DFT results

| Formula | Functional | Remark | Formation energy of the Ti vacancy [eV] |
|---|---|---|---|
| Ti diffusing along the (10-11) grain boundary with symmetric tilt about [1-210] in hexagonal close-packed Ti | RPBE | the same calculation in r2SCAN missed its lab check; not relaxed in its magnetic state | 1.33 |